crystal	case	functional	remark	result
Ti(cyclo[CCHCHCHCH])Cl3 adsorbed on Al-terminated γ-TiAl(110)	-	optB88-vdW//rev-vdW-DF2	the same calculation in rev-vdW-DF2 missed its lab check	ΔE_form (ref. Ti(s), CH4(g), HCl(g), H2(g)) -0.36 eV
N_O defect in a-In-Ga-Zn-O with a cation ratio of In:Ga:Zn = 2:1:1	O site with initial bond lengths O–Ga 1.86 and 1.88 Å, O–Zn 2.10 Å, O–In 2.14 Å, Fermi level at the CBM, chemical potentials from ½N2 and ½O2	DD-PBE0	a learned potential made the glass; not checked against measurements, and a related check on crystals missed; a single hole may be bound too weakly; one site in one model	defect formation energy E^f[X^q] for q = 0 5.12 eV
CN adsorbed on Ir(211)	-	optB88-vdW//rev-vdW-DF2	the same calculation in rev-vdW-DF2 missed its lab check	ΔE_f (vs. CH4(g), NH3(g), H2(g)) 1.66 eV
substitutional chlorine impurity (Cl_O) in an amorphous oxide of In and Ga in the atomic ratio 1:2	O site with bonds to Ga (1.94, 1.97 Å) and In (2.19 Å) before defect formation, ε_F at the CBM, μ = ½E(Cl2) and ½E(O2)	DD-PBE0	a learned potential made the glass; not checked against measurements; one site in one model; includes a lasting rearrangement of the glass	defect formation energy E^f[X^q] for q = -1 2.36 eV
O vacancy near the interface of monoclinic HfO2(001) on amorphous SiO2	0.6 Å into the amorphous SiO2 from interface 1, at a site bonded to 1 Hf + 1 Si, Fermi level at the VBM of monoclinic HfO2, against O2 molecules	HISS	one site in one model; not checked against measurements	E^f (q = +2) -3.92 eV; E^f (q = +1) 1.64 eV; E^f (q = 0) 5.65 eV; E^f (q = -1) 11.82 eV; E^f (q = -2) 18.72 eV
OH on Mo(110) at an initial Cp coverage of 2.3 nm⁻²	slab cell with a surface area of 1.75 nm²	r2SCAN+rVV10//rev-vdW-DF2	the same calculation in rev-vdW-DF2 missed its lab check on clean surfaces	formation energy w.r.t. H2O(g) + H2(g) -1.38 eV
CH3CH(CH3)NC(CH3)N adsorbed on the Co/Si termination of CoSi(100)	-	optB88-vdW//rev-vdW-DF2	the same calculation in rev-vdW-DF2 missed its lab check	ΔE_f (vs. CH4(g), NH3(g), H2(g)) 3.38 eV
N_O defect in a-In-Ga-Zn-O with a cation ratio of In:Ga:Zn = 4:2:3	O site with Zn–O = 1.90 Å and In–O = 2.05, 2.19 Å before defect formation, E_F = E_CBM, chemical potentials from ½N2 and ½O2	DFT-r2SCAN	a learned potential made the glass; not checked against measurements, and a related check on crystals missed; one site in one model; may include the glass's own relaxation	defect formation energy E^f[X^q] for q = +1 4.79 eV; defect formation energy E^f[X^q] for q = -1 4.14 eV
interstitial Cl in amorphous In-Ga-Zn-O with an In:Ga:Zn atomic ratio of 1:1:2	at a site where it rests at charge -1 as a chloride ion, with Cl bonded to Zn at 2.42 Å, Zn at 2.57 Å, Zn at 2.78 Å, In at 2.90 Å, Fermi level at the conduction band minimum, against ½Cl2	DFT-HSE06	a learned potential made the glass; not checked against measurements; one site in one model	defect formation energy E^f[X^q] for q = -1 -0.29 eV
Al(CH3)2 on Al-terminated RuAl(100)	-	RPBE//rev-vdW-DF2	the same calculation in rev-vdW-DF2 missed its lab check	formation energy relative to Al(s), CH4(g) and H2(g) 1.46 eV
self-trapped holes (a peroxide at charge +2) in amorphous In-Ga-Zn oxide (In:Ga:Zn = 1:3:6)	on atoms within a few Å of an O site at the top of the valence band, originally bonded to Ga at 1.86 Å, Zn at 1.92 Å, In at 2.11 Å, Fermi level at the conduction band minimum, against the perfect film	HSE06 (relaxed in HSE06)	a learned potential made the glass; not checked against measurements, and a related check on crystals missed; one site in one model	defect formation energy E^f[X^q] for q = +2 4.31 eV
CH3O adsorbed on Si-terminated ZrSi2(021) (axes c < a < b)	-	r2SCAN+rVV10//rev-vdW-DF2	the same calculation in rev-vdW-DF2 missed its lab check	ΔE_f (vs. CH4(g), H2O(g), H2(g)) -0.50 eV
atomic Si adsorbed on Si-terminated NbSi2(10-12)	-	optB88-vdW//rev-vdW-DF2	the same calculation in rev-vdW-DF2 missed its lab check	formation energy w.r.t. SiH4(g) + H2(g) -0.25 eV
CCHCHCCHCC/Rh(211)	-	RPBE//rev-vdW-DF2	the same calculation in rev-vdW-DF2 missed its lab check	formation energy w.r.t. CH4(g) + H2(g) 9.82 eV
CH3NN/Pt(111)	-	RPBE//rev-vdW-DF2	the same calculation in rev-vdW-DF2 missed its lab check	ΔE_f (vs. CH4(g), NH3(g), H2(g)) 3.30 eV
SiClI2 adsorbed on the Si/Ti termination of Ti5Si3(0001)	-	rev-vdW-DF2	this method missed its lab check; the program warned about an electronic state; some starts fell apart, so it may be short-lived	ΔE_form (ref. HCl(g), SiH4(g), HI(g), H2(g)) -5.40 eV
SiI2N(CH3)2 adsorbed on Si-terminated hexagonal MoSi2(10-11)	-	rev-vdW-DF2	this method missed its lab check	formation energy with gas-phase CH4, NH3, SiH4, HI and H2 molecules as reference -1.59 eV
CHC(C)NCHC/Ni(111)	-	RPBE//rev-vdW-DF2	the same calculation in rev-vdW-DF2 missed its lab check	ΔE_f (vs. CH4(g), NH3(g), H2(g)) 9.61 eV
CHCHCHCHC/Ru(0001)	-	RPBE//rev-vdW-DF2	the same calculation in rev-vdW-DF2 missed its lab check	formation energy w.r.t. CH4(g) + H2(g) 5.55 eV
cyclo[CH2CH2CHCHCH] adsorbed on Si-terminated IrSi(011) (axes b < a < c)	-	optB88-vdW//rev-vdW-DF2	the same calculation in rev-vdW-DF2 missed its lab check	formation energy w.r.t. CH4(g) + H2(g) 3.76 eV
V_O near the interfaces of SiO2 on polar-terminated GaN	GaN(0001)/a-SiO2, Ga face, interface 1, 2.5 Å into a-SiO2, site coordinated by 2 Si, Fermi energy at the GaN valence-band edge, vs. O2 molecules	DFT-r2SCAN	one site in one model; a lower state of another sort isn't counted; the defect moves or rebonds away from this site; a charge may be bound only by the small cell; not checked against measurements	E^f (q = +2) 3.21 eV
PH2 on (010)-oriented NiSi with a mixed Ni/Si terminating layer (crystal axes chosen so that b < a < c)	-	rev-vdW-DF2	this method missed its lab check	formation energy w.r.t. PH3(g) + H2(g) -1.27 eV
CHC adsorbed on N/Ti-terminated TiN(100)	-	RPBE//rev-vdW-DF2	the same calculation in rev-vdW-DF2 missed its lab check	formation energy w.r.t. CH4(g) + H2(g) 4.33 eV
self-trapped holes (peroxide, charge state +2) in amorphous In-Zn-O (In:Zn = 2:1)	on atoms within a few Å of an O site at the top of the valence band, originally bonded to Zn at 1.91 Å, Zn at 2.13 Å, In at 2.14 Å, In at 2.18 Å, Fermi level at the conduction band minimum, against the perfect film	HSE06 (relaxed in HSE06)	a learned potential made the glass; not checked against measurements, and a related check on crystals missed; one site in one model; includes a lasting rearrangement of the glass	defect formation energy E^f[X^q] for q = +2 1.99 eV
V_O near the a-SiO2/a-InGaZnO4 interface, model 2	mixed Si/Zn coordination (1 Si, 2 Zn), 0.5 Å inside a-SiO2 from interface 2, E_F at the top of the a-InGaZnO4 valence band, μ set by molecular O2	HISS	one site in one model; includes a wider rearrangement of the stack; not checked against measurements	E^f (q = 0) 5.24 eV
interstitial Cl in amorphous Ga-Zn oxide (Ga:Zn = 1:1)	at a site where it rests at charge -1 as a chloride ion, with Cl bonded to Zn at 2.34 Å, Ga at 2.58 Å, Zn at 2.79 Å, Fermi level at the conduction band minimum, against ½Cl2	HSE06 (relaxed in HSE06)	a learned potential made the glass; not checked against measurements; one site in one model	defect formation energy E^f[X^q] for q = -1 -1.06 eV
SiFI on Si-terminated TaSi2(10-12)	-	r2SCAN+rVV10//rev-vdW-DF2	the same calculation in rev-vdW-DF2 missed its lab check	ΔE_form (ref. HF(g), SiH4(g), HI(g), H2(g)) -2.60 eV
Al(CH3)2 adsorbed on the Al/Sc termination of Al3Sc(111)	-	RPBE//rev-vdW-DF2	the same calculation in rev-vdW-DF2 missed its lab check	formation energy relative to Al(s), CH4(g) and H2(g) 0.91 eV
SiH2I adsorbed on C49 TiSi2(021) with Si termination (a < c < b setting)	-	RPBE//rev-vdW-DF2	the same calculation in rev-vdW-DF2 missed its lab check	ΔE_f (vs. SiH4(g), HI(g), H2(g)) -1.01 eV
CCHCHCHCC(ads) on Si-terminated WSi2(112), tetragonal phase	-	RPBE//rev-vdW-DF2	the same calculation in rev-vdW-DF2 missed its lab check	formation energy w.r.t. CH4(g) + H2(g) 9.29 eV
Ta(CH3NCH2) on Al-terminated Al3Ta(110)	-	rev-vdW-DF2	this method missed its lab check	ΔE_form (ref. Ta(s), CH4(g), NH3(g), H2(g)) 2.63 eV
interstitial O in amorphous In-Ga-Zn-O with an In:Ga:Zn atomic ratio of 3:1:2	at a site where it rests at charge 0 as a peroxide ion, with O bonded to Ga at 1.95 Å, Zn at 2.38 Å, and O bonded to Zn at 1.98 Å, In at 2.40 Å, In at 2.50 Å, Fermi level at the conduction band minimum, against ½O2	HSE06 (relaxed in HSE06)	a learned potential made the glass; not checked against measurements, and a related check on crystals missed; one site in one model; includes a lasting rearrangement of the glass	defect formation energy E^f[X^q] for q = -1 0.27 eV; defect formation energy E^f[X^q] for q = -2 -0.83 eV